First-principles data

r2SCAN gives an O atom (bonded to 2 In, 1 Ga and 1 Zn; 3.22 Å from the defect) at interstitial H (charge +1; as a hydroxyl; nearest metals In at 2.6 Å, In at 2.7 Å, Ga at 3.0 Å, Ga at 3.0 Å and Zn at 3.4 Å) in non-crystalline InGaZnO₄ (remark: not checked against measurements; a learned potential made the glass; without the cell's charged background, about 0.2 eV higher per unit of positive charge; with the core hole its sign may differ) an initial-state O 1s binding-energy shift (relative to its element's mean in the defect-free film) of 0.00 eV and an initial-state O 1s binding-energy shift (relative to the same atom without the defect) of -0.24 eV.
PBEsol ΔSCF on r2SCAN+rVV10 geometries gives a C atom (in C3H9OSi; bonded to 3 H and O) of the adsorbed product of the step O-SiMe3* + H2O2 → O-SiMe2(OMe)* + H2O (earlier: SiMe3(NMe2) binds at O-H and loses NMe2 as HNMe2) on α-cristobalite SiO2(101) with 4.9 single silanols per nm² (coverage 0.61 per nm²) (remark: not checked against measurements; the product may have lower forms) a core-level C 1s binding-energy shift (relative to C bonded to 3 H and Si in gaseous SiMe3(NMe2)) of 2.36 eV.